HSE06+D3(BJ) predicts that AlIn<sub>3</sub>Ga<sub>2</sub>As<sub>6</sub> (P1, no. 1) (remark: doubtful: it includes the strain energy of another functional's geometry) has an energy of mixing ΔE<sub>mix</sub> (reference states: In<sub>2</sub>GaAs<sub>3</sub> and Al<sub>2</sub>GaAs<sub>3</sub>, both in space group Cc) of 4.385 meV atom⁻¹.